Computed values

HSE06 predicts that ZnPb2NSb in P21/m, #11 has a calculated energy band gap of 0.00 eV.
MACE-MPA-0 (machine-learned potential) gives WIr3O8 in Immm, #71 a bulk modulus B_0 of 258 GPa.
r2SCAN gives CaNaSb in F-43m, #216 a volume of 33.3 Å³ per atom.
PET-OMat-S (machine-learned potential) predicts that Fe2Co2Pt4Ni5 in Cm (remark: without LO-TO splitting) has a highest-frequency Γ mode without LO–TO splitting of 267 cm^-1.
r2SCAN gives In4AgCo2Ti4 in P2/m, #10 (+2.4% biaxial strain parallel to (001), zero out-of-plane strain) (remark: doubtful: the average over energy may be far from the value at the Fermi level itself, and can even change the other way) a mean density of states in a window of roughly ±0.4 eV centred on E_F of 0.671 states/eV per atom.
MACE-MPA-0 (machine-learned potential) predicts that RuCaBa2S6 in I4/m, #87 has a volume of 24.7 Å³ per atom.
r2SCAN predicts that PdSr2RaO5 in Immm, #71 has a mean density of states in a window of roughly ±0.2 eV centred on E_F of 0.225 states/eV per atom.
PET-OMAD-S (machine-learned potential) predicts that Cu2PbS3 in Cc has a polycrystalline shear modulus in the Voigt-Reuss-Hill approximation of 11.98 GPa, a modulus of elasticity (Hill average) of 33.87 GPa, a Poisson's ratio (Hill) of 0.414, a polycrystalline P-wave velocity of 3.752 km s⁻¹, a v_t (polycrystal) of 1.437 km s⁻¹ and an elastic Debye temperature θ_D of 177.2 K.